## ZnAl2SnO5 (C2/m)
r2SCAN+rVV10 results
computed band gap: 1.45 eV

## SrIr<sub>2</sub>O<sub>5</sub> (Pmma)
r2SCAN results
mass per unit volume: 9.84 g/cm3
cohesive energy per atom: 5.24 eV atom⁻¹
density of states at the Fermi energy: 0.32 per eV per atom

## Sr<sub>2</sub>Al<sub>2</sub>SiO<sub>7</sub> (P2<sub>1</sub>)
r2SCAN results
mass per unit volume: 3.79 g/cm3
formation energy with respect to competing phases: -22 meV atom⁻¹
cohesive energy per atom: 6.27 eV atom⁻¹

## MnFeO2 (C2/m)
r2SCAN+U results
atomic volume: 10.6 Å^3/atom

## Ag<sub>2</sub>SiSe<sub>3</sub> (Cmc2<sub>1</sub>), spin polarisation off
r2SCAN+rVV10 results
formation energy per atom: -0.29 eV atom⁻¹

## Ba<sub>2</sub>HgSn (Fm-3m), (111) face
r2SCAN+rVV10 results
surface energy σ: 0.57 J m⁻²

## SrSnN2 (R-3m), (10-14) surface
r2SCAN results
IP: 3.52 eV

## Nd<sub>3</sub>Tb<sub>3</sub>CrSbTe (P-6)
PBEsol results
remark: 4f moments left out
maximum magnetic moment on an individual atom: 2.30 μ_B
magnetization: 0.00 T
absolute spin polarisation at the Fermi level: 0.00 %
energy change from FM to the most stable non-FM ordering: -31 meV per magnetic atom